DFT (r2SCAN) gives ThAsSe in P4/nmm a solar absorption efficiency of a flat surface of 53 %, a localized surface plasmon resonance quality factor −ε$_1$/ε$_2$ at 633 nm of 0.00 and a R(633 nm) of 27 %.
r2SCAN+rVV10 predicts that CuTiS$_2$ in R3m has a solar absorption efficiency of a flat surface of 61 %, a localized surface plasmon resonance quality factor −ε$_1$/ε$_2$ at 1064 nm of 0.00, a R(1064 nm) of 42 %, a visible light transmittance of a film 10 nm thick of 51 %, a difference in reflectivity between polarization directions at a wavelength of 1064 nm of 5 points and an intermediate-to-maximum principal plasma frequency ratio of 1.
DFT (r2SCAN) gives SrMg$_2$Cd in Cmcm a solar absorption efficiency of a flat surface of 30 %, a localized surface plasmon resonance quality factor −ε$_1$/ε$_2$ at 300 nm of 1.26, a R(300 nm) of 59 % and a visible light transmittance of a film 10 nm thick of 23 %.
r2SCAN+rVV10 predicts that Li$_2$Bi in Cmcm has a solar absorption efficiency of a flat surface of 53 %, a localized surface plasmon resonance quality factor −ε$_1$/ε$_2$ at 633 nm of 0.00 and a R(633 nm) of 50 %.
r2SCAN+rVV10 gives Pd3Pb2S2 in R-3m a solar absorption efficiency of a flat surface of 49 %, a localized surface plasmon resonance quality factor −ε$_1$/ε$_2$ at 1064 nm of 0.00, a R(1064 nm) of 53 %, a visible light transmittance of a film 10 nm thick of 28 %, a difference in reflectivity between polarization directions at a wavelength of 1064 nm of 9 points and an intermediate-to-maximum principal plasma frequency ratio of 0.82.
DFT (r2SCAN) predicts that Sr$_2$Pt$_2$In in C2/c has a solar absorption efficiency of a flat surface of 44 %, a localized surface plasmon resonance quality factor −ε$_1$/ε$_2$ at 250 nm of 0.21, a R(250 nm) of 39 % and a visible light transmittance of a film 10 nm thick of 31 %.
r2SCAN+rVV10 predicts that Ti$_6$Si$_2$B in P-62m has a solar absorption efficiency of a flat surface of 45 %, a localized surface plasmon resonance quality factor −ε$_1$/ε$_2$ at 633 nm of 0.32 and a R(633 nm) of 61 %.
r2SCAN+rVV10 predicts that LiMgSn in P63/mmc has a solar absorption efficiency of a flat surface of 34 %, a localized surface plasmon resonance quality factor −ε$_1$/ε$_2$ at 1064 nm of 0.92, a R(1064 nm) of 61 %, a visible light transmittance of a film 10 nm thick of 13 % and a difference in reflectivity between polarization directions at a wavelength of 1064 nm of 50 points.
DFT (r2SCAN) gives NbSe$_2$ in C2/m a solar absorption efficiency of a flat surface of 58 %, a visible light transmittance of a film 200 nm thick of 0.0 %, a R(633 nm) of 47 %, a localized surface plasmon resonance quality factor −ε$_1$/ε$_2$ at 633 nm of 0.28 and a difference in reflectivity between polarization directions at a wavelength of 633 nm of 44 points.
DFT (r2SCAN) gives Ni$_2$Be$_2$Al in I4/mmm a solar absorption efficiency of a flat surface of 44 %, a localized surface plasmon resonance quality factor −ε$_1$/ε$_2$ at 555 nm of 0.00, a R(555 nm) of 47 %, a visible light transmittance of a film 10 nm thick of 31 %, a difference in reflectivity between polarization directions at a wavelength of 555 nm of 1 points and an intermediate-to-maximum principal plasma frequency ratio of 1.
DFT (r2SCAN) predicts that C14 YMg$_2$ has a solar absorption efficiency of a flat surface of 35 %, a localized surface plasmon resonance quality factor −ε$_1$/ε$_2$ at 250 nm of 0.55, a R(250 nm) of 49 % and a difference in reflectivity between polarization directions at a wavelength of 250 nm of 6 points.
DFT (r2SCAN) predicts that MgGa$_2$ in P6$_3$/mmc has a solar absorption efficiency of a flat surface of 35 %, a localized surface plasmon resonance quality factor −ε$_1$/ε$_2$ at 633 nm of 0.00, a R(633 nm) of 72 % and a visible light transmittance of a film 10 nm thick of 5 %.
DFT (r2SCAN) predicts that ScMgCu4 in F-43m has a solar absorption efficiency of a flat surface of 31 %, a localized surface plasmon resonance quality factor −ε$_1$/ε$_2$ at 633 nm of 0.60, a R(633 nm) of 65 %, a visible light transmittance of a film 10 nm thick of 29 %, a difference in reflectivity between polarization directions at a wavelength of 633 nm of 0 points and a ⟨ε$_2$^inter⟩ (λ = 800–2500 nm) of 51.9.
DFT (r2SCAN) predicts that Y$_2$SbS in R-3m has a solar absorption efficiency of a flat surface of 59 %, a localized surface plasmon resonance quality factor −ε$_1$/ε$_2$ at 633 nm of 0.00, a R(633 nm) of 29 %, a visible light transmittance of a film 10 nm thick of 53 %, a difference in reflectivity between polarization directions at a wavelength of 633 nm of 3 points and an intermediate-to-maximum principal plasma frequency ratio of 1.
DFT (r2SCAN) gives LiMgGa in P6$_3$/mmc a solar absorption efficiency of a flat surface of 21 %, a localized surface plasmon resonance quality factor −ε$_1$/ε$_2$ at 350 nm of 0.84, a R(350 nm) of 61 %, a visible light transmittance of a film 10 nm thick of 28 %, a difference in reflectivity between polarization directions at a wavelength of 350 nm of 14 points and an intermediate-to-maximum principal plasma frequency ratio of 0.89.
DFT (r2SCAN) gives CaMg2Ag in Cmcm a solar absorption efficiency of a flat surface of 23 %, a localized surface plasmon resonance quality factor −ε$_1$/ε$_2$ at 350 nm of 2.05, a R(350 nm) of 71 %, a visible light transmittance of a film 10 nm thick of 30 %, a difference in reflectivity between polarization directions at a wavelength of 350 nm of 7 points and an intermediate-to-maximum principal plasma frequency ratio of 1.